Calculated properties

rhodium substituted for one ruthenium atom 2.2 Å beneath the CsCl-type RuSi(110) surface terminated by both ruthenium and silicon by r²SCAN+rVV10 on rescaled rev-vdW-DF2 geometries (remark: the same calculation in rev-vdW-DF2 missed its lab check on pure metals) → substitution energy (Rh taken from solid Rh, Ru returned to solid Ru) -0.18 eV, segregation energy (from the like site 4.2 Å deep, negative if this site is favored) -0.19 eV
Rh_Al antisite 4.3 Å below the Al/Rh-terminated RhAl(110) surface by BEEF-vdW on rescaled rev-vdW-DF2 geometries (remark: the same calculation in rev-vdW-DF2 missed its lab check on pure metals) → substitution energy (Rh taken from solid Rh, Al returned to solid Al) 2.95 eV
single Ir dopant replacing a host atom 4.5 Å under the Pd(111) surface by BEEF-vdW on rescaled rev-vdW-DF2 geometries (remark: the same calculation in rev-vdW-DF2 missed its lab check on pure metals) → substitution energy (Ir taken from solid Ir, Pd returned to solid Pd) 0.48 eV
Sc_Al defect 2.1 Å beneath the Al/Co-terminated (110) surface of CoAl by BEEF-vdW on rescaled rev-vdW-DF2 geometries (remark: the same calculation in rev-vdW-DF2 missed its lab check on pure metals) → substitution energy (Sc taken from solid Sc, Al returned to solid Al) 0.63 eV, segregation energy (from the like site 4.1 Å deep, negative if this site is favored) -0.05 eV
La on Ru's site in amorphous Ru37Ta37N26, mean over sites by DFT-r2SCAN (remark: not checked against measurements; a learned potential made the glass; only 2 sites gave a value) → substitution energy (against bulk La and bulk Ru) 1.87 eV
hexagonal MoSi2(10-11) surface (Si-terminated) containing one Sc-on-Mo point defect at a depth of 2.4 Å by r²SCAN+rVV10 on rescaled rev-vdW-DF2 geometries (remark: the same calculation in rev-vdW-DF2 missed its lab check on pure metals) → substitution energy (Sc taken from solid Sc, Mo returned to solid Mo) 0.59 eV, segregation energy (from the like site 4.6 Å deep, negative if this site is favored) -0.08 eV
single Pd dopant replacing a host atom 5.2 Å under the Rh(110) surface by RPBE on rescaled rev-vdW-DF2 geometries (remark: the same calculation in rev-vdW-DF2 missed its lab check on pure metals) → substitution energy (Pd taken from solid Pd, Rh returned to solid Rh) 0.29 eV
substitutional titanium on an iridium site in a-Ir45Ta55, mean over sites by PBEsol on r²SCAN geometries (remark: not checked against measurements; a learned potential made the glass; only 2 sites gave a value) → substitution energy (against bulk Ti and bulk Ir) 0.32 eV
single Pd-for-Si substitution in the terminating Si plane of Mo3Si(110) by BEEF-vdW on rescaled rev-vdW-DF2 geometries (remark: the same calculation in rev-vdW-DF2 missed its lab check on pure metals) → substitution energy (Pd taken from solid Pd, Si returned to solid Si) 1.19 eV, segregation energy (from the like site 3.2 Å deep, negative if this site is favored) -0.32 eV
substitutional antimony on an tantalum site in a-Cu50Ta50, mean over sites by DFT-r2SCAN (remark: not checked against measurements; a learned potential made the glass; only 2 sites gave a value) → substitution energy (against bulk Sb and bulk Ta) 0.13 eV
substitutional boron on an copper site in a-Cu50Ta50, mean over sites by RPBE on r²SCAN geometries (remark: not checked against measurements; a learned potential made the glass; only 2 sites gave a value) → substitution energy (against bulk B and bulk Cu) 0.08 eV
Si-terminated (021) surface of C49-TiSi2 containing one In-on-Ti point defect at a depth of 1.3 Å, axes a < c < b, In relaxes off the site by RPBE on rescaled rev-vdW-DF2 geometries (remark: the same calculation in rev-vdW-DF2 missed its lab check on pure metals; the real surface would probably be partly covered by its own adatoms) → substitution energy (In taken from gaseous InH3 minus 3/2 H2, Ti returned to solid Ti) 0.53 eV
single Mg_Co defect in the first atomic layer of CoSi2(110) (Co/Si termination), Mg relaxes off the site by rev-vdW-DF2 (remark: this method missed its lab check on pure metals) → substitution energy (Mg taken from solid Mg, Co returned to ferromagnetic solid Co) 0.52 eV, segregation energy (from the like site 3.8 Å deep, negative if this site is favored) -2.66 eV
single Zr-for-Ta substitution 0.8 Å under the terminating Si plane of TaSi2(10-12) by RPBE on rescaled rev-vdW-DF2 geometries (remark: the same calculation in rev-vdW-DF2 missed its lab check on pure metals) → substitution energy (Zr taken from solid Zr, Ta returned to solid Ta) -0.43 eV, segregation energy (from the like site 4.2 Å deep, negative if this site is favored) -0.39 eV
Zn in place of one Cu atom 3.6 Å below the Cu(100) surface by r²SCAN+rVV10 on rescaled rev-vdW-DF2 geometries (remark: the same calculation in rev-vdW-DF2 missed its lab check on pure metals) → substitution energy (Zn taken from solid Zn, Cu returned to solid Cu) -0.26 eV, segregation energy (from the like site 5.4 Å deep, negative if this site is favored) 0.00 eV
Li on W's site in amorphous Ru46W28N26, mean over sites by RPBE on r²SCAN geometries (remark: not checked against measurements; a learned potential made the glass; only 2 sites gave a value) → substitution energy (against bulk Li and bulk W) 0.22 eV